Computed values

Task: estimate the PBEsol on HSE06 geometries result for a substitutional Ir impurity at the Zn site in zincite (ZnO) (charge 0, spin 3/2, about C3v symmetry, nucleus: Zn with 4 O at 1.96 to 1.98 Å, 3.26 Å from the atom with the most spin, mean of 6 alike).
Answer: ⁶⁷Zn quadrupolar coupling constant CQ -3.08 MHz and spin-up minus spin-down electron count in the atom's Voronoi cell 0.013 electrons